Simulation summary

According to r2SCAN with spin–orbit coupling, orthorhombic LiRbO (#62) has a SOC-induced valence-band spin splitting of 0.00 meV, a valence-band spin-splitting coefficient α of 0.00 eV Å, an energy separation of the spin-split conduction bands of 0.00 meV and a k-linear conduction-band spin-splitting coefficient of 0.00 eV Å.

At the r2SCAN with spin–orbit coupling level, NaAgCaF4 (Imma) shows a SOC-induced valence-band spin splitting of 0.00 meV, a valence-band spin-splitting coefficient α of 0.00 eV Å, an energy separation of the spin-split conduction bands of 0.00 meV and a k-linear conduction-band spin-splitting coefficient of 0.00 eV Å.

At the r2SCAN with spin–orbit coupling level, PbFCl-type CaHCl (#129) shows a SOC-induced valence-band spin splitting of 0.00 meV, a valence-band spin-splitting coefficient α of 0.00 eV Å, an energy separation of the spin-split conduction bands of 0.00 meV and a k-linear conduction-band spin-splitting coefficient of 0.00 eV Å.

According to r2SCAN with spin–orbit coupling, tetragonal PdSi3P4 (#121) has a SOC-induced valence-band spin splitting of 0.00 meV, an energy separation of the spin-split conduction bands of 0.00 meV and a k-linear conduction-band spin-splitting coefficient of 0.09 eV Å.

According to r2SCAN with spin–orbit coupling, ZrSnSeS3 (Pmn21) has a SOC-induced valence-band spin splitting of 13 meV, an energy separation of the spin-split conduction bands of 24 meV and a k-linear conduction-band spin-splitting coefficient of 0.86 eV Å.

At the r2SCAN with spin–orbit coupling level, monoclinic MgRbAsS3 (#11) shows a SOC-induced valence-band spin splitting of 0.00 meV, a valence-band spin-splitting coefficient α of 0.00 eV Å, an energy separation of the spin-split conduction bands of 0.00 meV and a k-linear conduction-band spin-splitting coefficient of 0.00 eV Å.

At the r2SCAN with spin–orbit coupling level, cubic PbHfO3 (Pm-3m) shows a SOC-induced valence-band spin splitting of 0.00 meV, a valence-band spin-splitting coefficient α of 0.00 eV Å, an energy separation of the spin-split conduction bands of 0.00 meV and a k-linear conduction-band spin-splitting coefficient of 0.00 eV Å.

At the r2SCAN with spin–orbit coupling level, orthorhombic NaClO2F2 (#63) shows a SOC-induced valence-band spin splitting of 0.00 meV, a valence-band spin-splitting coefficient α of 0.00 eV Å, an energy separation of the spin-split conduction bands of 0.00 meV and a k-linear conduction-band spin-splitting coefficient of 0.00 eV Å.

At the r2SCAN with spin–orbit coupling level, Sr2ScGaS5 (Cmc21) shows a SOC-induced valence-band spin splitting of 0.00 meV and an energy separation of the spin-split conduction bands of 0.00 meV.

At the r2SCAN with spin–orbit coupling level, monoclinic AgCe2Li3Se6 (#12) shows a SOC-induced valence-band spin splitting of 0.00 meV, a valence-band spin-splitting coefficient α of 0.00 eV Å, an energy separation of the spin-split conduction bands of 0.00 meV and a k-linear conduction-band spin-splitting coefficient of 0.00 eV Å.

At the r2SCAN with spin–orbit coupling level, CsYbI3 (Pnma) shows a SOC-induced valence-band spin splitting of 0.00 meV, a valence-band spin-splitting coefficient α of 0.00 eV Å, an energy separation of the spin-split conduction bands of 0.00 meV and a k-linear conduction-band spin-splitting coefficient of 0.00 eV Å.

At the r2SCAN with spin–orbit coupling level, Sr3SnS4 (I4/mmm) shows a SOC-induced valence-band spin splitting of 0.00 meV, a valence-band spin-splitting coefficient α of 0.00 eV Å, an energy separation of the spin-split conduction bands of 0.00 meV and a k-linear conduction-band spin-splitting coefficient of 0.00 eV Å.

At the r2SCAN with spin–orbit coupling level, Ga2SeS (P-3m1) shows a SOC-induced valence-band spin splitting of 0.00 meV, a valence-band spin-splitting coefficient α of 0.00 eV Å, an energy separation of the spin-split conduction bands of 0.00 meV and a k-linear conduction-band spin-splitting coefficient of 0.00 eV Å.

According to r2SCAN with spin–orbit coupling, monoclinic Ga2BaTeO6 (#15) has a SOC-induced valence-band spin splitting of 0.00 meV, a valence-band spin-splitting coefficient α of 0.00 eV Å, an energy separation of the spin-split conduction bands of 0.00 meV and a k-linear conduction-band spin-splitting coefficient of 0.00 eV Å.

According to r2SCAN with spin–orbit coupling, monoclinic AlSBr (#12) has a SOC-induced valence-band spin splitting of 0.00 meV, a valence-band spin-splitting coefficient α of 0.00 eV Å, an energy separation of the spin-split conduction bands of 0.00 meV and a k-linear conduction-band spin-splitting coefficient of 0.00 eV Å.

According to r2SCAN with spin–orbit coupling, orthorhombic InBiSe (#62) has a SOC-induced valence-band spin splitting of 0.00 meV, a valence-band spin-splitting coefficient α of 0.00 eV Å, an energy separation of the spin-split conduction bands of 0.00 meV and a k-linear conduction-band spin-splitting coefficient of 0.00 eV Å.